First-principles data

r2SCAN meta-GGA gives orthorhombic CdMnSe2 [Pmm2] (remark: not the ground state) a theoretical energy gap of 0.73 eV.
HSE06 hybrid DFT predicts that monoclinic Tl3SeCl [C2/m] (using the Tl3SCl cell parameters) has a theoretical energy gap of 0.44 eV.
HSE03 predicts that triclinic AgBi3Se6 [P-1] has a theoretical energy gap of 0.00 eV.
r2SCAN+SOC gives trigonal HgBiAs [P3m1] a theoretical energy gap of 0.00 eV.